Compound & Case & Theory & Remark & Hf 4f7/2 binding energy shift relative to the substrate peak [eV] \\
\hline
hydroxyl-covered monoclinic HfO$_2$($\bar{1}$11) with OH densities of 2.3 nm⁻² (terminal) and 2.3 nm⁻² (bridging) & surface Hf atom (bonded to 6 O, and to O of the adsorbate; 1.6 Å below the adsorbate-free surface's top heavy atom) beside the adsorbed product of the step Ru(chd)(CO)3 → Ru(chd)(CO)2* + CO (chd = 1,3-cyclohexadiene), at a coverage of 0.76/nm² & PBEsol ΔSCF on r2SCAN+rVV10 geometries & its lab check passed, but had no case like this; the product may have lower forms; less sure for a transition metal in a compound & 0.28 \\